First-principles data

With PBEsol, we obtain for Pb4Hg4Se2Te3S3 [Pm] a volume of 27.3 Å³ per atom.

With PBEsol, we obtain for tetragonal triiron boride [I4̄2m] (biaxial ε∥ = -3%, (001) plane) a volume of 8.8 Å³ per atom.

With PBEsol, we obtain for trigonal NiGa₄ [P3₁21] a theoretical band gap of 0.00 eV.

With r2SCAN+SOC, we obtain for hexagonal calcium iridate [P6₃22] (biaxial ε∥ = +1.5%, (0001) plane) (remark: doubtful) an energy relative to the unstrained cell of 3.351 meV/atom.

Calculations on tetragonal Co₃GeTe₄ [I4̄2m] (spin-restricted) with r2SCAN yield a density of states within about 0.4 eV of the Fermi level of 1.047 states/eV per atom and an energy relative to the ferromagnetic start of 445.9 meV per Co atom.

With r2SCAN, we obtain for rhombohedral Mg₃IrO₆ [R3̄] (remark: doubtful: two programs disagree under PBEsol) a reflectance at 589 nm of 31.47 %, an extinction coefficient at 589 nm of 1.615 and an extinction coefficient at 193 nm of 1.222.

Calculations on Na2AsGeH [P21/m] with HSE06 yield a theoretical smallest direct gap of 1.238 eV.

With SevenNet-l3i5 (machine-learned potential), we obtain for CuZrF6 [P2/c] a highest zone-centre vibration of the computed cell of 628.0 cm⁻¹ and an energy relative to the P-1 order of 47.06 meV/atom.

Calculations on cubic LiNbOsSn [F4̄3m] with r2SCAN (remark: without LO-TO splitting) yield a highest zone-center phonon of 410 cm⁻¹.

With MACE-MPA-0 (machine-learned potential), we obtain for trigonal ordered MnSe₀.₅Te₀.₅ [P3m1] (using the Cd₂SeTe cell parameters) an elastic constant C44 of 15.35 GPa, a Poisson's ratio (Hill average) of 0.284, a longitudinal speed of sound in a polycrystal of 3.710 km/s, a transverse speed of sound in a polycrystal of 2.038 km/s and an elastic Debye temperature of 209.8 K.

With SOGGA, we obtain for orthorhombic TiW₂Al₆ [C222] a volume of 15.4 Å³ per atom.

Calculations on cubic TiNi₂Sb [Fm3̄m] with LDA yield a volume of 13.5 Å³ per atom.

Calculations on trigonal HfSnS₂Te₂ [P3̄m1] with HSE06+D3(BJ) (remark: doubtful: it includes the strain energy of another functional's geometry) yield a formation energy of -0.75 eV per atom.

Calculations on tetragonal Pt₂CoRu₅Al₈ [I4/mmm] (biaxial ε∥ = -1%, (100) plane) with CHGNet 0.3.0 (machine-learned potential) yield an energy relative to the unstrained cell of 1.845 meV/atom and a mean in-plane stress, positive in tension of -2.168 GPa.

Calculations on tetragonal Zn₄BiSe₂Cl [I4/mmm] with r2SCAN yield a theoretical band gap of 0.00 eV.

Calculations on Tl2SnH5F [I4mm] with SevenNet-0 (machine-learned potential) (remark: doubtful: it relaxed to a cell whose proportions differ from the given one's by over 8%) yield a formation energy of -0.09 eV per atom.